Computed values

Task: estimate the LAK result for orthorhombic AlFePtRh (Pmmm, no. 47).
Answer: magnetic moment per atom 1.01 μB/atom

Q: What does HSE03 give for rutile VO2 (P42/mnm)?
A: The magnetic moment per atom is 0.33 μB/atom.

Task: estimate the optB88-vdW result for cubic IrRu (Pm$\bar{3}$m, no. 221).
Answer: magnetic moment per atom 0.41 μB/atom

Q: What does DFT (PBE) give for monoclinic Co$_{2}$Fe$_{6}$Ni$_{3}$Pt (Pm, no. 6) ((001) in-plane biaxial strain of +2.4%)?
A: The magnetic moment per atom is 1.78 μB/atom.

Q: What does r²SCAN+rVV10 give for TiNbO4 (P-4m2) (at 6 GPa)?
A: The magnetic moment per atom is 0.17 μB/atom.

Q: What does vdW-DF-C09 give for MnP-type FeP (Pnma) (+3% biaxial strain in the (010) plane, other dimensions held)?
A: The magnetic moment per atom is 0.00 μB/atom.

Task: estimate the DFT (PBE) result for orthorhombic GaGe$_{3}$Ni$_{2}$ (C222$_{1}$, no. 20).
Answer: magnetic moment per atom 0.00 μB/atom

Q: What does DFT (PBE) give for Sr2RuZrO6 (P4/mmm) (at 8 GPa)?
A: The magnetic moment per atom is 0.19 μB/atom.

Task: estimate the DFT (PBE) result for orthorhombic CsOSeTi (Pmm2, no. 25).
Answer: magnetic moment per atom 0.25 μB/atom

Q: What does r2SCAN meta-GGA give for rhombohedral AsEuISr (R3m, no. 160) (sheared by +6.75% between the [1$\bar{1}$00] and [0001] axes)?
A: The magnetic moment per atom is 1.75 μB/atom.

Q: What does DFT (PBE) give for rhombohedral Ni$_{4}$Pt (R$\bar{3}$m, no. 166) ((0001) in-plane biaxial strain of +1%)?
A: The magnetic moment per atom is 0.60 μB/atom.

Task: estimate the DFT-LDA result for VPt2Se6 (P-3m1) (on the lattice of VSn2Se6).
Answer: magnetic moment per atom 0.14 μB/atom